First-principles data

- BaSrHfTiO6 (#216), (001)-plane biaxial strain: -0.75%: GGA-PBEsol strain-induced change in total energy 1.964 meV/atom, average in-plane stress (tensile positive) -3.000 GPa
- TaW (Cmmm), -3.6% biaxial strain in the (100) plane: GGA-PBEsol computed band gap 0.00 eV